First-principles data

When CoSi2 on Si(001), with segregated B is calculated with r²SCAN, the interface energy E_int is 1.34 J m-2.
We ran r2SCAN+rVV10 with HSE06 band edges on the rhombohedral potassium lanthanum sulfide (101̄4)/cubic indium phosphide (110) heterojunction and found that its valence band lineup (KLaS₂ measured from InP) is -1.30 eV and its conduction band lineup (KLaS₂ measured from InP) is 0.768 eV.